First-principles data

DFT-LDA predicts that substitutional silicon on the nitrogen site in CuAu-ordered Al₀.₅Ga₀.₅N (1/16 substitution) has a ΔE_sub of 7.28 eV.

DFT (r2SCAN) predicts that a neutral nitrogen-site vacancy (site 1 of 2) in Hf₄N₃ (I4/mmm, tetragonal) (supercell of 35 atoms) has a mean density of states in a window of roughly ±0.4 eV centred on EF of 0.424 states/eV per atom.